Computed values

With DD-RSH-CAM, we obtain for the point defect $\mathrm{Mg_{In}}$ in CuPt-ordered In$_{0.5}$Ga$_{0.5}$P [R3m, No. 160] a (−/0) charge transition level above the VBM of 0.04 eV and a (−/0) charge transition level below the CBM of 1.52 eV.
Calculations on the point defect $\mathrm{H_{i}}$ in pseudocubic Si$_{3}$P$_{4}$ [P$\bar{4}$3m, No. 215] with r2SCAN with HSE06 band edges yield a (0/+) charge transition level above the VBM of 0.97 eV and a (0/+) charge transition level below the CBM of 0.04 eV.